First-principles data

DFT-HSE06 gives As2 Ga2 In1 P1 (space group P3m1) (biaxially strained by +1.5% in the (0001) plane) a strain perpendicular to the (0001) plane of -0.704 %.
PET-OMat-S (machine-learned potential) gives Ca7Bi3O2 (space group I4/mmm) (+2.4% biaxial strain in the (001) plane, other dimensions held) a strain energy of 9.296 meV atom⁻¹ and a mean biaxial stress (tension positive) of 2.284 GPa.